* Cs₂HgF₅ [P4/mmm]: DFT (LDA) electronic DOS in a window of about ±0.4 eV centered on the Fermi energy 0.433 states/eV per atom
* YZrPSe [R3m]: DFT-PBEsol electronic DOS in a window of about ±0.4 eV centered on the Fermi energy 0.339 states/eV per atom
* ordered CdSe₀.₅Te₀.₅ [P4/nmm], Ga substitutional on Cd (GaCd) (next to 1 Se and 5 Te), 25% Ga: rev-vdW-DF2 electronic DOS in a window of about ±0.4 eV centered on the Fermi energy 0.216 states/eV per atom
* YScIrNi [F4̄3m], neutral antisite Ir on the Ni sublattice (IrNi), 32-atom cell: DFT-HSE06 electronic DOS in a window of about ±0.4 eV centered on the Fermi energy 0.427 states/eV per atom
* Hf2NbTi2C5 [R-3m]: DFT-PBEsol electronic DOS in a window of about ±0.4 eV centered on the Fermi energy 0.227 states/eV per atom
* MnPd₉Ag₂ [P4/mmm], Cu substitutional on Pd (CuPd) (site 1 of 4), 1 in 18: DFT-r2SCAN electronic DOS in a window of about ±0.4 eV centered on the Fermi energy 0.751 states/eV per atom, degree of spin polarisation around E_F -11.80 %, total magnetization of the cell 11.57 μB, maximum local spin moment 4.216 μB
* permingeatite (Cu₃SbSe₄), As substitutional on Sb (AsSb), 1 in 4: DFT-HSE06 (remark: doubtful: the average over energy may be far from the value at the Fermi level itself, and can even change the other way) electronic DOS in a window of about ±0.4 eV centered on the Fermi energy 0.123 states/eV per atom
* Hf₂NbMn₈Al [P3m1], Ti substitutional on Hf (TiHf) (next to 3 Al, 12 Mn and 1 Nb), 1 in 6: BEEF-vdW electronic DOS in a window of about ±0.4 eV centered on the Fermi energy 1.220 states/eV per atom, degree of spin polarisation around E_F 4.78 %, total magnetization of the cell 4.054 μB, maximum local spin moment 0.917 μB
* CuSbAs₂ [I4̄2d]: DFT-HSE06 electronic DOS in a window of about ±0.4 eV centered on the Fermi energy 0.066 states/eV per atom
* Pd4NiCuSn2 [Pmmm]: DFT (LDA) electronic DOS in a window of about ±0.4 eV centered on the Fermi energy 0.414 states/eV per atom
* MnAl6 [Cmcm], Li substituting for Al (site 1 of 3), 1 in 24: r2SCAN+rVV10 electronic DOS in a window of about ±0.4 eV centered on the Fermi energy 0.384 states/eV per atom
* Sc₄ZnN₃ [P6₃/mmc], Y substitutional on Sc (YSc) (6-fold site), 12.5% Y: DFT-PBEsol electronic DOS in a window of about ±0.4 eV centered on the Fermi energy 0.423 states/eV per atom
* Sc4NS [C2/m], C substituting for S, 1 in 6: DFT-HSE06 electronic DOS in a window of about ±0.4 eV centered on the Fermi energy 0.451 states/eV per atom
* WP₂ [C2/m], Ir substitutional on W (IrW), 1 in 12: DFT-HSE06 electronic DOS in a window of about ±0.4 eV centered on the Fermi energy 0.178 states/eV per atom
* RhAg7 [Fm-3m], Zn substituting for Ag (next to 12 Ag), 3.57% Zn: HISS electronic DOS in a window of about ±0.4 eV centered on the Fermi energy 0.264 states/eV per atom
* Hf₂InC MAX phase, neutral C vacancy defect (VC), 32-atom cell: DFT-r2SCAN electronic DOS in a window of about ±0.4 eV centered on the Fermi energy 0.318 states/eV per atom